Calculated properties

r2SCAN meta-GGA predicts that Pd2B (space group Pnnm) (+0.75% biaxial strain in the (001) plane) has a DOS within ~0.2 eV of EF of 0.265 states/eV per atom, an E(ε) − E(0) of 1.104 meV atom⁻¹ and a mean in-plane normal stress in the tension-positive convention of 1.912 GPa.
DFT (PBEsol) predicts that ZrMoSn2S8 (space group #12) (+1.2% uniaxial strain parallel to [100]) has an atomic volume of 22 Å³ per atom.
WC gives Hf5In2N3 (space group #166) (remark: doubtful: it includes the strain energy of another functional's geometry) an E_form of -1.4 eV per atom.
r2SCAN meta-GGA predicts that ordered Sc3Zr0.5Ti0.5O (space group #8) (using the Sc6HfZrO2 cell parameters) has an average distance from each atom to its closest neighbor of 2.315 Å and an average Ti-site bond length (12 nearest neighbors) of 3.249 Å.